First-principles data

- TmZn2 (space group Imma): r2SCAN meta-GGA average Bader charge of Tm 1.54 e, average Bader charge of Zn -0.77 e
- triclinic C10H8O4 (space group P-1, #2): r2SCAN+rVV10 C 2p orbital occupancy per atom 2.5, C 2p-band center vs. VBM (occupied states) -5.61 eV, H 1s orbital occupancy per atom 0.6, H 1s-band center vs. VBM (occupied states) -6.40 eV, O 2p orbital occupancy per atom 4.4, O 2p-band center vs. VBM (occupied states) -5.15 eV